HSE06 predicts that the (11-20) facet of ordered Mg0.25Zn0.75Te (P3m1) (10.8 Å film) has an ionization potential (IP) of 5.93 eV.
PBEsol predicts that the (100) facet of Eu2CN2Cl2 (C2/m) (4.7 Å film) has an ionization potential (IP) of 2.57 eV.
PBEsol gives the (11-20) facet of ordered Mg0.4Cd0.6S0.2Se0.8 (R3m) (6.3 Å film) an ionization potential (IP) of 5.79 eV.
HSE06 predicts that the (11-20) facet of ordered LiMg0.5Zn0.5N (R3m) (8.7 Å film) has an ionization potential (IP) of 4.38 eV.
HISS gives the (11-20) facet of ordered In0.4Al0.6P0.6Sb0.4 (R3m) (8.3 Å film) an ionization potential (IP) of 5.56 eV.
HISS gives the (010) facet of AlIn2NP2 (Imm2) (7.9 Å film) an ionization potential (IP) of 5.08 eV.
r2SCAN+rVV10 gives a two-dimensional (2D) nanosheet of HfSeH2 (R-3m) (2 layers) an ionization potential (IP) of 5.80 eV.
sX-LDA predicts that the (11-20) facet of ordered SrAuP0.5As0.5 (P-6m2) (6.6 Å film) has an ionization potential (IP) of 4.22 eV.
HSE06 gives the (11-20) surface of KZnP (P-6m2) (10.1 Å film) an ionization potential (IP) of 3.90 eV.
r2SCAN+D3(BJ)-ATM predicts that a two-dimensional (2D) nanosheet of AlB2N3 has an ionization potential (IP) of 5.65 eV.
PBEsol predicts that the (11-20) facet of ordered Ga0.25Al0.75As0.75Sb0.25 (P3m1) (10.2 Å film) has an ionization potential (IP) of 5.06 eV.
rev-vdW-DF2 gives a two-dimensional (2D) nanosheet of Sn4TiS8Se2 (C2/m) (2 layers) an ionization potential (IP) of 6.20 eV.
r2SCAN predicts that the (001) facet of ZnCaO2 (Pnma) (16.0 Å film) has an ionization potential (IP) of 6.16 eV.
HSE06 gives the (100) facet of sodium iron trifluoride (Pnma) (5.7 Å film) an ionization potential (IP) of 5.26 eV.
vdW-DF2 gives a sheet of Sc2CF2 (R-3m) (2 layers) an ionization potential (IP) of 5.31 eV.
r2SCAN+D3(BJ) gives a two-dimensional (2D) nanosheet of ordered W0.5Mo0.5S0.5Se1.5 (Pm) (1 layer) (remark: doubtful) an ionization potential (IP) of 5.71 eV.
r2SCAN predicts that the (100) facet of AuCs2H5 (I4mm) (6.2 Å film) has an ionization potential (IP) of 3.20 eV.
HSE12 predicts that a neutral tin vacancy (V_Sn) (next to 3 S and 3 Se) in a sheet of PtSn2S4Se2 (27-atom cell) (remark: doubtful) has an ionization potential (IP) of 6.73 eV.
PBEsol gives the (010) surface of CoPTe (Pca21) (17.4 Å film) (remark: doubtful: the k-points may have missed a band edge, or a crossing of bands) an ionization potential (IP) of 4.86 eV.
HSE06 predicts that the (001) surface of LiYF4 (I41/a) (5.3 Å film) has an ionization potential (IP) of 10.31 eV.
r2SCAN predicts that the (010) facet of SiGe2N4 (P21/m) (7.6 Å film) has an ionization potential (IP) of 6.09 eV.
rev-vdW-DF2 gives the (100) facet of SnPbSe2 (P4/nmm) (6.5 Å film) an ionization potential (IP) of 4.41 eV.
SCAN+rVV10 gives a two-dimensional (2D) nanosheet of platinum disulfide (Pbca) (4 layers) an ionization potential (IP) of 5.49 eV.
HISS predicts that the (100) facet of MoNaKO2F4 (P4/nmm) (6.0 Å film) has an ionization potential (IP) of 9.24 eV.
PBEsol predicts that the (11-20) facet of SnIn2SrO6 (R-3) (8.3 Å film) has an ionization potential (IP) of 6.53 eV.
HSE06 predicts that a neutral tellurium vacancy (V_Te) (next to 3 In) in a sheet of InSbSeTe2 (35-atom cell) (remark: doubtful) has an ionization potential (IP) of 4.71 eV.
HISS gives the (110) surface of MgZrN2 (I41/amd) (7.9 Å film) an ionization potential (IP) of 4.47 eV.
HSE06 predicts that the (100) facet of Ba4SbTe2Br (I4/mmm) (13.8 Å film) has an ionization potential (IP) of 3.61 eV.
HISS+SOC predicts that the (001) surface of Na4InBr5 (I4/m) (12.2 Å film) has an ionization potential (IP) of 5.84 eV.
WC predicts that the (100) surface of HgZn4Te5 (I-4m2) (4.4 Å film) has an ionization potential (IP) of 5.19 eV.
LDA gives a sheet of InGaSSe (P3m1) (4 layers) (remark: doubtful) an ionization potential (IP) of 5.89 eV.
SCAN+rVV10 gives a sheet of Sb2AsS2 (C2/m) (3 layers) an ionization potential (IP) of 4.54 eV.